First-principles data

Within HSE, a V<sub>Ca</sub> (q = 0) center in orthorhombic Ca<sub>2</sub>O<sub>4</sub>Ti (Fddd, orthorhombic) (28-atom cell) is found to have a net spin moment of the cell of 2 μB. Within HSE12s+SOC, the (001) facet of monoclinic InO<sub>4</sub>W (P2<sub>1</sub>/c, monoclinic) (10.6 Å film) is found to have a calculated band gap of 1.94 eV. An Au<sub>Pb</sub> center (6-fold site) in monoclinic PbS (P2<sub>1</sub>/m, monoclinic) (1 in 16) was studied in HSE, where its calculated widest gap near the Fermi level equals 1.282 eV and its calculated gap between filled and empty levels equals 0.000 eV. When undoped PbS (cubic, Fm-3m) is measured, the band gap is 0.41 eV (298 K). Within HSE, the (100) facet of tetragonal AgHfNb (P4/nmm, tetragonal) (5.1 Å film) is found to have a density of states within about 0.2 eV of the Fermi level of 0.687 states/eV per atom. The (001) facet of tetragonal MnSi<sub>2</sub> (I4/mmm, tetragonal) (14.6 Å film) was studied in HISS (remark: doubtful: it includes the strain energy of another functional's geometry), where its surface energy equals 1.41 J/m2. A V<sub>C</sub> (q = 0) center in hexagonal AlCOY (P6<sub>3</sub>mc, hexagonal) (32-atom cell) was studied in r2SCAN+D3(BJ)-ATM (remark: doubtful), where its net spin moment of the cell equals 0.125 μB and its largest spin moment on one atom equals 0.013 μB. Within r²SCAN, a neutral Al-on-Ta antisite (site 4 of 4) in Zr2Ta2AlC3 (P3m1) (48-atom cell) is found to have a mean outward shift of the defect site's first shell of neighbours of -0.027 Å and a largest shift of a host atom of 0.060 Å. The (100) facet of monoclinic Nb<sub>2</sub>Te<sub>3</sub> (C2/m, monoclinic) (6.2 Å film) was studied in v2-sregTM, where its density of states within about 0.2 eV of the Fermi level equals 0.530 states/eV per atom.